First-principles data

Si0.5Ge0.5(100)-(2×1), with one H on each dimer atom, etch step (*Ge)GeF3 + HF(g) + H2O(g) → *GeH + GeF4(g) + H2O(g) (HF breaking the last Ge-Ge back bond, with H2O as the proton's relay; once the site has reacted with 2 HF), 1.22 nm² cell / r²SCAN+rVV10 (remark: one random arrangement of the alloy) / zero-point energy contribution to the activation energy from the adsorbed state -0.12 eV / zero-point correction to the apparent activation barrier, measured from the separated reactants 0.06 eV / zero-point correction to the co-adsorption energy of both molecules before reaction 0.18 eV / ZPE(separated products) − ZPE(separated reactants) 0.00 eV
polar orthorhombic (space group No. 29) Hf0.5Zr0.5O2 co-substituted with Gd (12.5% of cation sites) and Ge (6.25% of cation sites) plus compensating O-site vacancies (3.12% of O sites), no applied stress, random alloy modelled by one Hf13Zr13Gd4Ge2O62 SQS, single-domain, axis convention: 1 the longest axis, 3 parallel to P on the fluorite-referenced branch / r²SCAN+rVV10 (remark: not checked against measurements) / elastic stiffness constant C44 64 GPa / elastic stiffness constant C55 56 GPa / elastic stiffness constant C66 91 GPa
wurtzite AlN alloyed with Zn and Si at 16.7% and 16.7% of the cation sites, respectively, (0001) film, εxx = εyy = +3%, single SQS cell (Al32Zn8Si8N48) / r²SCAN+rVV10 (remark: this method missed its lab check) / ordinary component of the high-frequency dielectric tensor, E ⊥ c 4.57 / extraordinary component of the high-frequency dielectric tensor, E ∥ c 4.67
hydroxyl-terminated monoclinic HfO2(-111) with 2.3 terminal and 2.3 bridged OH per nm², band of the O-C stretch of CH3 bonded to O (mixed with the rock of CH3 bonded to O; the higher in wavenumber of 2 such; one mode per cell) at the reacting site after the step O-H* + Hf(OMe)4 → O-Hf(OMe)3* + MeOH, lateral cell size 1.3 nm² / DFT-PBEsol (remark: not checked against measurements; the product may have lower forms) / infrared intensity per cell for polarization perpendicular to the surface 300 km/mol
Ge in Fd-3m, N on Ge's site at the coherent twin boundary on (111), charge +1, relative to its site in the bulk / HSE06 on r²SCAN geometries (VASP) (remark: not checked against measurements) / segregation energy in a hexagonally stacked layer 1.2 Å from the fault centre -0.024 eV / segregation energy in a cubic-stacked layer 2.1 Å from the fault centre -0.036 eV
ZrO2 in P42/nmc, Ba on Zr's site, in the growth that favours it most, with chemical potentials relative to the elements of -5.72 eV for Ba and -8.96 eV for Zr / r²SCAN with HSE06 band edges (remark: not checked against measurements) / formation energy E_f of the defect with charge 0 for a Fermi level at the top of the valence band 4.84 eV / formation energy E_f of the defect with charge -1 for a Fermi level at the top of the valence band 7.06 eV / formation energy E_f of the defect with charge -2 for a Fermi level at the top of the valence band 8.28 eV / formation energy (EF = Eg/2) 2.57 eV
TaF + Cl⁺ + 2e⁻ channel in the electron ionization of gas-phase TaFCl / r²SCAN-D4//ωB97X-D3(BJ) (remark: not checked against measurements; a ground state's spin is unsure) / thermochemical reaction threshold ΔE(0 K) 18.43 eV
beta-silicon nitride, arsenic replacing nitrogen (As_N), uncharged As substituting for 6h N, relaxed off-site, avg. over all directions / PBEsol (partly with r²SCAN force constants) + T-matrix and Boltzmann transport (remark: the same calculation in r2SCAN missed its lab check; may not be converged in the phonon mesh; this method makes the pure crystal's conductivity far too high) / phonon thermal conductivity at 300 K and a defect density of 1 × 10¹⁷ cm⁻³ 162 W/mK / lattice thermal conductivity κL (300 K, 1e18 defects/cm³) 157 W/mK / lattice thermal conductivity at 300 K for a defect concentration of 1 × 10¹⁹ cm⁻³ 126 W/mK / kph (300 K, defect conc. 1e20 cm⁻³) 60.3 W/mK